First-principles data

According to r2SCAN+U, monoclinic BaCrF5 [C2/c] has a Curie Weiss temperature of -11 K.
At the r²SCAN level, orthorhombic La3AgZn [Cmcm] shows a formation energy of -0.23 eV per atom.
At the r²SCAN level, hexagonal V4ZnC2Sb [P-6m2] shows a states at the Fermi level per eV per atom of its element (V 3d) of 0.78, a states at the Fermi level per eV per atom of its element (Zn 3d) of 0.015, a states at the Fermi level per eV per atom of its element (C 2p) of 0.042, a states at the Fermi level per eV per atom of its element (Sb 5s) of 0.023 and a states at the Fermi level per eV per atom of its element (Sb 5p) of 0.34.
According to r²SCAN, monoclinic Pd8B2As [C2/m] has a resistivity times mean free path along worst axis of 17.9 ×10⁻¹⁶ Ω m².
According to r2SCAN+rVV10, monoclinic Tl2AgU2Te6 [C2/m] has a net magnetic moment of 0.00 μB per atom.
According to r2SCAN+rVV10, monoclinic Tl2CeAg2Se4 [C2/m] has an electron density of states mass of 28 m_e, an effective density of conduction states at 300 K of 3.7e+21 per cm³, a distance to the next conduction band of 0.03 eV, a hole mass of 1.7 m_e, a hole density of states mass of 2.4 m_e and an effective density of valence states at 300 K of 9.4e+19 per cm³.
At the r²SCAN level, tetragonal SrIr2Zn9 [I41/amd] shows an electrons per atom (filled shells, Ir 5d) of 8.7, a band centre from the Fermi level (filled shells, Ir 5d) of -2.57 eV, an electrons per atom (filled shells, Zn 3d) of 10 and a band centre from the Fermi level (filled shells, Zn 3d) of -7.53 eV.
According to r²SCAN, hexagonal ScCo2Ga3 [P6/mmm] has a colour CIELAB (L*) of 73, a colour CIELAB (a*) of 7, a colour CIELAB (b*) of 3 and a colour CIELAB (C*) of 8.